DFT results

According to TASK, the (100) surface of GaAl4N5 in I-4 (13.9 Å film) has a CBM depth below vacuum of 3.80 eV.
According to r²SCAN+rVV10, the (11-20) surface of Ti2Fe3Sb2 in R3m (6.3 Å film) has a CBM depth below vacuum of 4.27 eV.
According to HSE12, an atomically thin sheet of WMoS2Se2 in Pmc2_1, no. 26 (2 layers) has a CBM depth below vacuum of 3.80 eV.
According to HSEsol, an atomically thin sheet of MgWO4 in C2/c, no. 15 (2 layers) has a CBM depth below vacuum of 4.03 eV.
According to HSE12, the (010) surface of In2Al3PAs4 in Cm, no. 8 (6.1 Å film) has a CBM depth below vacuum of 4.57 eV.
According to AM05, the (010) surface of BaLaCuS3 in P2_1/m, no. 11 (6.1 Å film) has a CBM depth below vacuum of 2.54 eV.
According to BEEF-vdW, the (100) surface of LaBiO3 in Pnma, no. 62 (9.7 Å film) has a CBM depth below vacuum of 3.26 eV.
According to WC, the (101) surface of Cs2Ga3 in I4/mmm (5.8 Å film) has a CBM depth below vacuum of 1.22 eV.
According to DFT (PBEsol), the (100) surface of Zr2TiGeO8 in Cmmm (9.9 Å film) has a CBM depth below vacuum of 6.45 eV.
At the rVV10 level, an atomically thin sheet of MgMn2O8 in P-3m1, no. 164 (2 layers) shows a CBM depth below vacuum of 6.86 eV.
At the AM05 level, a (10-10)-oriented slab of LiLaAg2P2 (about 15 Å thick (on the ordered crystal's own axes), with Au for the outermost Ag) shows a CBM depth below vacuum of 3.18 eV.
At the r2SCAN meta-GGA level, the (110) surface of RbK2P in Fm-3m, no. 225 (14.0 Å film) shows a CBM depth below vacuum of 1.90 eV.